* RbKZn2As2 in P-3m1: LDA (VWN) (remark: doubtful: the gap is so narrow that the bands may be crossed or inverted) computed Eg 0.1 eV
* Ni5Co in P-62m, no. 189, same cell size and shape as CoPd5: HSE06 computed Eg 0.0 eV
* SnPb3S2Se2 in R-3m, no. 166: HSE06 computed Eg 0.5 eV
* Cd5S4Te in R3m: r2SCAN computed Eg 0.2 eV; vs measured: CdS0.8Te0.2 (alloy): optical gap = 2.0 eV (film, direct allowed transition, Tauc plot)
* CuLiH in P4/mmm, no. 123, same cell size and shape as LiPdH: HSE06 computed Eg 0.0 eV
* sodium aluminum iodide in I-4, no. 82: HSE06 computed Eg 4.8 eV
* GaZn3Ba2 in Pmm2, no. 25: HSE06 computed Eg 0.0 eV
* AlHgAsSe in R3m, no. 160: MS2 computed Eg 0.7 eV